With the study of a defect (r²SCAN, along one configuration coordinate), we obtain for a Ga atom occupying a Ge lattice site in Ag6GeO4(SO4) (I41/amd) a room-temperature width of the acceptor's emission band of 0.24 eV.
With the study of adsorption in HSE06 (starting from r²SCAN's structures), we obtain for the Hf16C5N3 (10-14) surface (R-3m) (remark: on one of two sides that nearly tie) an adsorption energy of H by HSE06 of -0.83 eV, an adsorption energy of N by HSE06 of -3.85 eV and an adsorption energy of H less that of N by HSE06 of 3.02 eV.
With r2SCAN meta-GGA, we obtain for the hexagonal close-packed Ru (10-10) surface a work function of 4.8 eV. Experiment gives it a work function of 4.6 eV (single crystal, (10-10) face, recommended from several methods).
Calculations on MgAl2Se4 (R-3m) with the RPA on parting layers (on PBEsol's orbitals, with r²SCAN+rVV10's spacing and relaxation) yield an exfoliation energy by the RPA of 10.3 meV/Å².
With r2SCAN meta-GGA, we obtain for the Co7Ge (010) surface (Pmm2) a surface energy of 1.9 J/m².
With r2SCAN meta-GGA, we obtain for the Fe6Ge5 (201) surface (C2/m) a surface energy of 1.3 J/m².
With r2SCAN meta-GGA, we obtain for SrBi4Ti4O15 (Cmc21) (remark: with most of the surface rearranged) a flatness of the equilibrium shape of 1.11 and a mean surface energy of the equilibrium shape of 0.90 J/m².
Calculations on Li2PdPt (R3m) with r2SCAN meta-GGA yield a volume of 14 Å³ per atom.
Calculations on Gd8Lu7IrO24 (P-1) with HSE06 hybrid DFT (remark: the magnetic order is undecided) yield a largest atomic moment of 6.87 μB, a magnetisation of 0.00 T and a lead of parallel spins over the best other order of -1 meV per magnetic atom.
With r²SCAN+rVV10, we obtain for KMgSbTe3 (P21/m) a bulk modulus of 18 GPa.
With HSE06, as a correction to r²SCAN+rVV10, we obtain for the (110) surface of AgCd2AlTe4 (I-42m) an ionisation energy by HSE06 of 5.73 eV and an electron affinity by HSE06 of 3.91 eV.
With r2SCAN meta-GGA, we obtain for Ti2Cu (I4/mmm) a density of 5.80 g/cm³, an energy above competing phases of -23 meV/atom, a cohesive energy of 4.53 eV/atom and a states at Fermi level of 0.45 per eV per atom.
With r2SCAN meta-GGA, we obtain for Sc2Ni2Hg (Cmmm) a bulk modulus of 101 GPa.
Calculations on CaY3Ag4 (P4/mmm) with r2SCAN meta-GGA yield a density of 6.38 g/cm³, an energy above competing phases of 11 meV/atom, a cohesive energy of 3.55 eV/atom and a states at Fermi level of 0.64 per eV per atom.
Calculations on the (201) surface of Sc3InS (Pnma) with RPBE yield an adsorption energy of H by RPBE of -0.87 eV.
With DFT (PBEsol), we obtain for HfIr2 (I41/amd) a volume of 16 Å³ per atom.
Calculations on Ni2V2O7 (C2/m) with r²SCAN+U yield a largest atomic moment of 1.70 μB, a magnetisation of 0.00 T and a lead of parallel spins over the best other order of -1 meV per magnetic atom.
With r2SCAN meta-GGA, we obtain for the Cu2InGaS4 (102) surface (I-42m) (remark: on (102), C next to Ga, H to S) a barrier to splitting gaseous CH4 in r2SCAN of 1.464 eV, a barrier to splitting adsorbed CH4 in r2SCAN of 1.60 eV, a transition-state energy for splitting CH4 in r2SCAN of 1.46 eV and an energy of CH4's fragments side by side in r2SCAN of 0.18 eV.
With r2SCAN meta-GGA, we obtain for SnGeO4 (P21/c) a density of 6.65 g/cm³, an energy above competing phases of 35 meV/atom and a cohesive energy of 4.89 eV/atom.
Calculations on B2S3 (P21/c) with r²SCAN+rVV10 yield a density of 1.99 g/cm³, an energy above competing phases of -15 meV/atom and a cohesive energy of 4.85 eV/atom. In experiments on B2S3 (P21/c), the density is 1.93 g/cm³ (monoclinic). In experiments on B2S3 (phase not stated), the cohesive energy is 4.4 eV per atom (heats of formation).
With the study of a defect (r²SCAN+rVV10, against HSE06's band edges), we obtain for interstitial Cd in CuCd2GaSe4 (I-42m) a defect's formation energy in mid-gap, under the growth that favours it of 2.00 eV and an interstitial's formation energy in mid-gap, from its element of 1.35 eV.
Calculations on Zr3TiO8 (P-1) with HSE06 hybrid DFT yield a formation energy of -3.5 eV per atom.
With r2SCAN meta-GGA, we obtain for ZrTiN2 (R-3m) a bulk modulus of 270 GPa.
Calculations on K4HfO4 (P-1) with r2SCAN meta-GGA yield a shear modulus of 15 GPa and a Young's modulus of 41 GPa.